DFT results

1. Fr2PBr5 (No. 107): r2SCAN+rVV10 shifted to the HSE06 gap optical absorption edge at 1 μm⁻¹ (direct transitions only) 3.38 eV, theoretical energy difference ΔE (absorption onset minus band gap) 0.24 eV, optical absorption edge at 10 μm⁻¹ (direct transitions only) 3.42 eV, absorption coefficient at 589 nm from direct transitions 0.00 per μm, η_max of an ideal 0.5 μm thick solar cell (direct transitions only) 1.7 %
2. Li3ScSe3 (R-3): r2SCAN shifted to the HSE06 gap optical absorption edge at 1 μm⁻¹ (direct transitions only) 3.24 eV, theoretical energy difference ΔE (absorption onset minus band gap) 0.38 eV, optical absorption edge at 10 μm⁻¹ (direct transitions only) 3.54 eV, absorption coefficient at 589 nm from direct transitions 0.00 per μm, η_max of an ideal 0.5 μm thick solar cell (direct transitions only) 2.3 %
3. SbBO3 (P21/c): r2SCAN+rVV10 shifted to the HSE06 gap optical absorption edge at 1 μm⁻¹ (direct transitions only) 5.10 eV, theoretical energy difference ΔE (absorption onset minus band gap) 0.75 eV, optical absorption edge at 10 μm⁻¹ (direct transitions only) 5.44 eV, absorption coefficient at 589 nm from direct transitions 0.00 per μm, η_max of an ideal 0.5 μm thick solar cell (direct transitions only) 0.0 %
4. Li2MgBr4 (No. 65): r2SCAN shifted to the HSE06 gap optical absorption edge at 1 μm⁻¹ (direct transitions only) 5.83 eV, theoretical energy difference ΔE (absorption onset minus band gap) 0.03 eV, optical absorption edge at 10 μm⁻¹ (direct transitions only) 6.75 eV, absorption coefficient at 589 nm from direct transitions 0.00 per μm, η_max of an ideal 0.5 μm thick solar cell (direct transitions only) 0.0 %